Simulation summary

Crystal	Symmetry	Case	Method	Remark	Isotropic ¹⁷O hyperfine coupling a [MHz]	Axial ¹⁷O hyperfine coupling b (A∥ = a + 2b) [MHz]	Quadrupole coupling eQVzz/h of ¹⁷O [MHz]	Net spin on the atom (in its Voronoi cell) [electrons]
low quartz (silica)	-	pair made of H in an interstitial position and a F-on-O substitution, charge +1, spin 1/2, about C1 symmetry, nucleus: O with 2 Si at 1.61 to 1.62 Å, 2.27 Å from the atom with the most spin	DD-PBE0 on HSE06 geometries	this charge is never the stable one	-16.8	-5.46	-5.45	0.027
monoclinic hafnium oxide	No. 14	pair made of a native O interstitial and a Si-on-Hf substitution, charge +1, spin 1/2, about C1 symmetry, nucleus: O with 3 Hf at 2.04 to 2.10 Å, 2.51 Å from the atom with the most spin	DD-PBE0 on HSE06 geometries	-	-2.83	-4.14	2.44	0.021